| formula | symmetry | method | result |
|---|---|---|---|
| LaYBi | I4/mmm | r2SCAN | shear modulus 25 GPa; Young's modulus 64 GPa |
| Gd$_2$CS | P6$_3$/mmc, no. 194 | PBE | density 7.45 g/cm³; energy above competing phases 36 meV/atom; cohesive energy 5.77 eV/atom; states at Fermi level 0.05 per eV per atom |
| La12Ru2Cu2Ag3 | Immm | r2SCAN | density 6.86 g/cm³; energy above competing phases 51 meV/atom; cohesive energy 4.20 eV/atom; states at Fermi level 0.78 per eV per atom |
| ordered CdBr$_{0.75}$Cl$_{1.25}$ | P$\bar{3}$m1, no. 164 | HSEsol | calculated band gap 4.49 eV |
| AgCd | I4/mcm, no. 140 | r2SCAN | density 9.47 g/cm³; energy above competing phases 57 meV/atom; cohesive energy 1.98 eV/atom; states at Fermi level 0.27 per eV per atom |
| Li$_4$IrO$_5$ | I4/m, no. 87 | r2SCAN | largest atomic moment 1.01 μB; magnetisation 0.00 T; lead of parallel spins over the best other order -122 meV per magnetic atom |
| WRe2B | Cmcm | r2SCAN | volume 12.6 Å³ per atom |
| AgBiO2 | C2/c | r2SCAN | energy of formation -0.79 eV per atom |